{"formula": "ordered WTe1.5Se1.5", "sg": "P-1", "xc": "mBEEF", "remark": "doubtful: it includes the strain energy of another functional's geometry", "mixing enthalpy with respect to Cmcm WTe3 and Cmcm WSe3 [meV/atom]": 16.96}